Task: estimate the HSE06 ΔSCF on r2SCAN+rVV10 geometries result for a C atom (in C6H15O3Si; bonded to 3 H and C; one of 3 alike) of the adsorbed product of the step O-H* + Si(OEt)4 → O-Si(OEt)3* + EtOH on hydroxylated monoclinic HfO₂(1̄11) surface (2.3 terminal OH/nm², 2.3 bridging OH/nm²) (coverage 0.76 per nm²) (remark: not checked against measurements; the product may have lower forms).
Answer: core-level C 1s binding-energy shift (relative to C bonded to 3 H and C in gaseous Si(OEt)4) -0.72 eV

Task: estimate the optB88-vdW//r2SCAN+rVV10 result for the reaction HfCp2Me2 → Hf(C5H5)2Me* + Me* (opening one of the surface's Si-Si bonds; HfCp2Me2 = bis(cyclopentadienyl)dimethylhafnium) on Si(100)-(2×1):H with one H per dimer atom (1.18 nm² cell) (remark: r2SCAN+rVV10 missed its lab check on barriers; a lower path may exist).
Answer: reaction barrier from the adsorbed state 2.04 eV and apparent barrier (transition state vs. separated reactants) 1.33 eV

Q: What does PBEsol on HSE06 geometries give for the B vacancy in c-BN (charge 0, spin 3/2, about Td symmetry, nucleus: B with 4 N at 1.56 Å, 2.97 Å from the atom with the most spin, mean of 6 alike)?
A: The isotropic component of the boron-11 hyperfine interaction is -0.31 MHz, the b(¹¹B) (A∥ = a + 2b) is 0.33 MHz, the boron-11 quadrupole coupling constant (QCC) is -0.04 MHz and the Voronoi spin population of the atom is 0.000 electrons.

Task: estimate the RPBE//rev-vdW-DF2 result for the reaction SiCl2I2* → SiCl2I* + I* on Si/Ti-terminated C54-TiSi2(131) (axes a < b < c) (remark: not checked against measurements; an adsorbate has partly split).
Answer: reaction energy for separately adsorbed reactants and products -1.46 eV

Q: What does scalar-relativistic Hartree-Fock give for an isolated pair of neutral Ar and Ta atoms (lowest electronic state found, head-on collision, by centre-of-mass energy) (remark: not checked against measurements)?
A: The closest-approach distance at 300 eV is 0.838 Å, the closest-approach distance at 1000 eV is 0.595 Å and the closest-approach distance at 3000 eV is 0.4223 Å.

Task: estimate the LAK on r2SCAN geometries result for an In atom (bonded to 5 O; to 4 O without the defect; 3.92 Å from the defect) at an O vacancy holding one H (charge -1; as H on metal; the missing O was bonded to 2 In and 1 Ga; nearest metals Ga at 1.6 Å, In at 1.9 Å, In at 2.3 Å, In at 3.2 Å and Zn at 3.3 Å) in amorphous indium gallium zinc oxide with an atomic ratio of In:Ga:Zn = 1:2:1 (remark: such values missed their lab check, which had only other elements; a learned potential made the glass; metals trap two of the electrons, and in HSE06 such forms are almost never as stable as charge +1).
Answer: nuclear quadrupole interaction constant C_Q(¹¹⁵In) -411 MHz

Task: estimate the transition-state theory on rev-vdW-DF2//r2SCAN+rVV10 result for the reaction OH* + HexSH → C6H13S* + H2O (HexSH = hexanethiol) on amorphous SiO₂ with a methylated surface, used as a model of SiOCH, having 2.8 Si-CH₃ and 1.4 OH per square nanometer (1.45 nm² cell, gas at 10 Pa) (remark: this method missed its lab check on sticking probabilities; one patch of a glass that a learned potential made; the slab may have a lower form).
Answer: log10 of the net turnover frequency in s⁻¹ at 150 °C, neglecting competing reactions -12.0, log10 of the net turnover frequency in s⁻¹ at 250 °C, neglecting competing reactions -10.0, log10 of the net turnover frequency in s⁻¹ at 350 °C, neglecting competing reactions -8.7 and log10 of the net turnover frequency in s⁻¹ at 450 °C, neglecting competing reactions -7.7

Q: What does r2SCAN meta-GGA give for an O atom (bonded to 1 In and 3 Zn; 2.98 Å from the defect) at an O vacancy holding two H (charge 0; as two H on metals; the missing O was bonded to 3 In; nearest metals In at 2.0 Å, In at 2.3 Å, In at 2.8 Å, Zn at 3.5 Å and Zn at 3.6 Å) in amorphous In-Zn oxide (In:Zn = 1:5) (remark: not checked against measurements; a learned potential made the glass; with the core hole its sign may differ)?
A: The initial-state O 1s binding energy relative to the average for oxygen in the defect-free film is 0.31 eV and the initial-state oxygen 1s core-electron binding energy minus that of the same atom without the defect is 0.03 eV.

Q: What does PBEsol + Boltzmann transport give for δ-Pd₂Al₃ in P3̄m1 (remark: the same calculation in r2SCAN missed its lab check)?
A: The ρ_ph along the a axis at 373 K is 7.40 micro-ohm cm, the c-axis phonon-limited resistivity at 373 K is 10.0 micro-ohm cm and the direction-averaged phonon-limited resistivity at 373 K is 8.10 micro-ohm cm.

Q: What does RPA+rSE@PBEsol//r2SCAN+rVV10 give for PH₃ on am-Al₂O₃ with a surface OH concentration of 7.2×10¹⁴ cm⁻² (coverage 0.90 per nm², intact) (remark: not checked against measurements; one small patch, and a learned potential made the glass; the surface is metastable, as it has a lower form)?
A: The adsorption energy, defined as E(adsorbate/surface) − E(surface) − E(free adsorbate) is -0.49 eV.

Q: What does PBE0-D3(BJ)//ωB97X-D3(BJ) give for the gas-phase ion-pair formation e⁻ + PGMEA → CH3OCH2C(CH3)OC(O)CH3⁺ + H⁻ + e⁻ (parent molecule: 1-methoxy-2-propyl acetate) (remark: not checked against measurements)?
A: The thermochemical threshold E_th(0 K) is 9.66 eV.

Q: What does RPBE-D3//r2SCAN+rVV10 give for AlCl₃/rutile SnO₂(110), hydroxylated (terminal OH: 4.7 nm⁻², bridging OH: 4.7 nm⁻²) (coverage 0.78 per nm², intact) (remark: not checked against measurements; depends on the slab's thickness; a bond of the surface opens)?
A: The adsorption energy with respect to 1/2 Al₂Cl₆(g) is -1.20 eV.